We ran r2SCAN+rVV10 on the band of the bend of OH bonded to Si (mixed with the Si-O stretch of OH bonded to Si; motion of the slab's own bonds; the lower in wavenumber of 2 such; one mode per cell) at the reacting site before the step O-SiHCl2* + H2O → O-SiHCl(OH)* + HCl (earlier: SiHCl3 binds at O-H and loses Cl as HCl) on amorphous SiO2 with 4.1 OH per nm² (1.5 nm² cell) (remark: such values missed their lab check in r2SCAN+rVV10; one small patch, and a learned potential made the glass) and found that its band position (harmonic approximation) is 1062 cm^-1.

When W on Ga's site in ZnInGaO4 in R3m (ordered model, charge +3, no free-carrier scattering, 1e20 defects/cm³, averaged over directions) is calculated with r2SCAN + T-matrix and Boltzmann transport (remark: this method missed its lab check on dopants that give free carriers; the defect's scattering is probably a little low; the real, disordered material conducts heat much less well), the lattice thermal conductivity κ_L at 200 K is 27.1 W/(m K), the lattice thermal conductivity κ_L at 400 K is 13.3 W/(m K) and the lattice thermal conductivity κ_L at 600 K is 9.05 W/(m K).

When germanium-doped zinc blende Al₀.₆₇Sc₀.₃₃N, 18.8% of cation sites, with vacancy compensation on 6.25% of cation sites (zero stress, one Al₂₀Sc₁₆Ge₉N₄₈ special quasirandom structure (SQS)) is calculated with HSE06 on r2SCAN+rVV10 geometries (remark: this method missed its lab check), the calculated VBM–CBM gap (counting any defect levels) is 2.71 eV.

When the gas-phase dissociative ionization e⁻ + HfFCl → HfF⁺ + Cl + 2 e⁻ is calculated with PBE0-D3(BJ)//ωB97X-D3(BJ) (remark: not checked against measurements), the thermodynamic energy threshold E_thr at 0 K is 12.16 eV.

We ran ωB97M-V/SMD//B3LYP-D4 on aqueous-phase Si–C scission by OH⁻ in the Si(OH)₃-CH₂SiH₃ cluster model of SiC or SiCO (no further explicit waters, etchant at 1 mol/L, associative path) (remark: this method missed its lab check; with so few waters the separated reactants lie too high, so the etchant seems too reactive) and found that its Gibbs free energy barrier at 25 °C (largest rise from the reactants or any preceding minimum) is 82.8 kJ/mol, its log10 of the pseudo-first-order Eyring rate constant per bond in s⁻¹ at 25 °C and 1 mol/L etchant is -1.7 and its log10 k_Eyring (second order, per bond, k in L mol⁻¹ s⁻¹, dilute limit, 25 °C) is 6.4.

When a Ga atom (bonded to 4 O at 1.80 to 1.87 Å) (the higher in coupling of 2 such) in amorphous phase of In-Ga-Zn-O with 1:4:1 cation stoichiometry (pristine structure from quench run 2) is calculated with HSE06 on r2SCAN geometries (remark: such values missed their lab check; a learned potential made the glass), the ⁷¹Ga QCC (C_Q) is 17.4 MHz.

We ran rev-vdW-DF2 on the reaction BH2OC(CH3)(CHC(CH3)(O))* → BHOC(CH3)(CHC(CH3)(O))* + H* on Co(0001) and found that its TS B···H distance (bond cleavage) is 1.82 Å, its absolute value of the transition-state imaginary frequency, frozen slab is 544 cm^-1, its net QTAIM charge on the adsorbate in the transition state is -1.03 e and its ZPE(TS) − ZPE(reactant state) is -0.10 eV.

When bond scission in a free Fe(C₂H₄)(CO)₄ molecule to form Fe(CO)₄ and C₂H₄ is calculated with ωB97M-V//ωB97X-D3(BJ) (remark: not checked against measurements; the double hybrid and the other functionals disagree; a ground state's spin is unsure), the bond dissociation energy at 0 K is 1.11 eV.